Computed values

crystal	symmetry	case	functional	work function Φ [eV]
NbCoRuPt	Pmmm, No. 47	(111) surface, NbCoRuPt termination above NbCoRuPt	r²SCAN	4.87